{"formula": "complexation equilibrium [TiF4(H2O)2]⁻(aq) + F⁻(aq) ⇌ [TiF5(H2O)]²⁻(aq) + H2O", "xc": "ωB97M-V/SMD//B3LYP-D4 with no outer waters", "remark": "this method missed its lab check; the method's mean absolute error on like measurements is 8.1 log units", "log K for binding at 25 °C": 9.2, "standard Gibbs free energy of reaction at 25 °C [kJ mol⁻¹]": -52.5}
{"formula": "complexation equilibrium [Mg(H2O)6]²⁺ + H2PO4⁻ ⇌ [Mg(H2PO4)(H2O)5]⁺ + H2O in water", "case": "ligand, in any protonation state: phosphate", "xc": "r²SCAN-D4/SMD//B3LYP-D4 with 12 explicit outer waters", "remark": "the same calculation in ωB97M-V/SMD missed its lab check; the method's mean absolute error on like measurements is 1.9 log units", "log K for binding at 25 °C": 0.9}
{"formula": "C4H2O4²⁻ binding to [Ru(H2O)6]³⁺ in water to give [Ru(C4H3O4)(OH)(H2O)4]⁺ with release of H2O", "case": "ligand, in any protonation state: maleate", "xc": "ωB97M-V/SMD//B3LYP-D4 with 12 explicit outer waters", "remark": "this method missed its lab check; the method's mean absolute error on like measurements is 1.8 log units", "log K for binding at 25 °C": 6.8, "standard Gibbs free energy of reaction at 25 °C [kJ mol⁻¹]": -38.7}
{"formula": "ligand exchange reaction [Fe(H2O)6]³⁺ + HS⁻ → [Fe(HS)(H2O)5]²⁺ + H2O in water", "case": "ligand, in any protonation state: sulfide", "xc": "ωB97M-V/SMD//B3LYP-D4 with 12 explicit outer waters", "remark": "this method missed its lab check; the method's mean absolute error on like measurements is 1.8 log units", "log K for binding at 25 °C": 6.3, "standard Gibbs free energy of reaction at 25 °C [kJ mol⁻¹]": -36.0}
{"formula": "complex formation equilibrium NH2OH + [Ni(NH2OH)2(H2O)4]²⁺ ⇌ [Ni(NH2OH)3(H2O)3]²⁺ + H2O in aqueous medium", "case": "ligand, in any protonation state: hydroxylamine", "xc": "r²SCAN-D4/SMD//B3LYP-D4 with 12 explicit outer waters", "remark": "the same calculation in ωB97M-V/SMD missed its lab check; the method's mean absolute error on like measurements is 1.9 log units", "log K for binding at 25 °C": 3.7}
{"formula": "formation of [HfCl4(H2O)2] from [HfCl3(H2O)5]⁺ and Cl⁻ in aqueous solution with release of 3 H2O", "xc": "DLPNO-CCSD(T)/CBS//B3LYP-D4 plus ωB97M-V/SMD solvation with no outer waters", "remark": "the same calculation in ωB97M-V/SMD missed its lab check; the method's mean absolute error on like measurements is 9.5 log units", "log K for binding at 25 °C": 15.2}
{"formula": "reaction of [Cu(H2O)6]²⁺ with C4H4O5²⁻ in water to give [Cu(C4H4O5)(H2O)5] and H2O", "case": "ligand, in any protonation state: L-malate", "xc": "ωB97M-V/SMD//B3LYP-D4 with 12 explicit outer waters", "remark": "this method missed its lab check; the method's mean absolute error on like measurements is 1.8 log units", "log K for binding at 25 °C": 8.4, "standard Gibbs free energy of reaction at 25 °C [kJ mol⁻¹]": -48.1}
{"formula": "the aqueous equilibrium [Ru(H2O)6]³⁺ + CH5N ⇌ [Ru(CH5N)(H2O)5]³⁺ + H2O", "case": "ligand, in any protonation state: methylamine", "xc": "PBE0-D3(BJ)/SMD//B3LYP-D4 with 12 explicit outer waters", "remark": "the same calculation in ωB97M-V/SMD missed its lab check; the method's mean absolute error on like measurements is 2.2 log units", "log K for binding at 25 °C": 11.3}
{"formula": "the aqueous equilibrium [Cd(H2O)7]²⁺ + NO3⁻ ⇌ [Cd(NO3)(H2O)5]⁺ + 2 H2O", "case": "ligand, in any protonation state: nitrate", "xc": "LC-ωPBE-D3(BJ)/SMD//B3LYP-D4 with no outer waters", "remark": "the same calculation in ωB97M-V/SMD missed its lab check; the method's mean absolute error on like measurements is 8.8 log units", "log K for binding at 25 °C": 3.9}
{"formula": "the aqueous equilibrium [Ni(H2O)6]²⁺ + N2H4 ⇌ [Ni(N2H4)(H2O)5]²⁺ + H2O", "case": "ligand, in any protonation state: hydrazine", "xc": "PBE0-D3(BJ)/SMD//B3LYP-D4 with no outer waters", "remark": "the same calculation in ωB97M-V/SMD missed its lab check; the method's mean absolute error on like measurements is 8.8 log units", "log K for binding at 25 °C": 7.0}
{"formula": "complexation equilibrium [Cu(H2O)6]²⁺ + C7H5N2⁻ ⇌ [Cu(C7H6N2)(OH)(H2O)4]⁺ + H2O in water", "case": "ligand, in any protonation state: benzimidazole", "xc": "ωB97M-V/SMD//B3LYP-D4 with no outer waters", "remark": "this method missed its lab check; the method's mean absolute error on like measurements is 8.1 log units", "log K for binding at 25 °C": 15.0, "standard Gibbs free energy of reaction at 25 °C [kJ mol⁻¹]": -85.4}
{"formula": "the aqueous equilibrium [TiF6]²⁻ + F⁻ ⇌ [TiF7]³⁻", "xc": "r²SCAN-D4/SMD//B3LYP-D4 with 12 explicit outer waters", "remark": "the same calculation in ωB97M-V/SMD missed its lab check; the method's mean absolute error on like measurements is 1.9 log units; a species often fell apart among outer waters", "log K for binding at 25 °C": -13.3}
{"formula": "complexation equilibrium [Cu(H2O)6]²⁺ + CH3O3S⁻ ⇌ [Cu(CH3O3S)(H2O)5]⁺ + H2O in water", "case": "ligand, in any protonation state: methanesulfonate", "xc": "ωB97M-V/C-PCM//B3LYP-D4 with no outer waters", "remark": "the same calculation in ωB97M-V/SMD missed its lab check", "log K for binding at 25 °C": 6.7}
{"formula": "complexation equilibrium [MoCl5(H2O)]⁻(aq) + Cl⁻(aq) ⇌ [MoCl6]²⁻(aq) + H2O", "xc": "PBE0-D3(BJ)/SMD//B3LYP-D4 with no outer waters", "remark": "the same calculation in ωB97M-V/SMD missed its lab check; the method's mean absolute error on like measurements is 8.8 log units; a species may have a lower form", "log K for binding at 25 °C": 5.2}
{"formula": "formation of [In(C2H4NO2)(H2O)4]²⁺ and 2 H2O from [In(H2O)6]³⁺ and C2H4NO2⁻ in aqueous solution", "case": "ligand, in any protonation state: glycinate", "xc": "ωB97M-V/SMD//B3LYP-D4 with 12 explicit outer waters", "remark": "this method missed its lab check; the method's mean absolute error on like measurements is 1.8 log units", "log K for binding at 25 °C": 9.1, "standard Gibbs free energy of reaction at 25 °C [kJ mol⁻¹]": -51.9}
{"formula": "aqueous equilibrium [Ce(H2O)8]³⁺ + C3H2O4²⁻ ⇌ [Ce(C3H2O4)(H2O)8]⁺", "case": "ligand, in any protonation state: malonate", "xc": "ωB97M-V/SMD//B3LYP-D4 with 12 explicit outer waters", "remark": "this method missed its lab check; the method's mean absolute error on like measurements is 1.8 log units", "log K for binding at 25 °C": 4.1, "standard Gibbs free energy of reaction at 25 °C [kJ mol⁻¹]": -23.6}